Simulation summary

Y2C3N6 (C2/m) by DFT (LDA) → computed maximum gap around the Fermi energy 2.322 eV, computed ε(lowest unoccupied) − ε(highest occupied) 2.322 eV
Ta2RuNiSi2 (R3m) by DFT (LDA) → computed maximum gap around the Fermi energy 0.654 eV, computed ε(lowest unoccupied) − ε(highest occupied) 0.654 eV
BeHgGeSe4 (I-4), Sb substituting for Ge, 1 in 5 by BLYP (remark: doubtful: the moment doesn't fit the electron count, so bands are partly filled on this k-mesh) → computed maximum gap around the Fermi energy 0.609 eV, computed ε(lowest unoccupied) − ε(highest occupied) 0.000 eV
epsilon-In2S3, Bi incorporated on the In sublattice, 1 of 16 replaced by DD-RSH-CAM → computed maximum gap around the Fermi energy 1.435 eV, computed ε(lowest unoccupied) − ε(highest occupied) 1.435 eV; vs measured: undoped In2S3 (I41/amd): band gap = 2.1 eV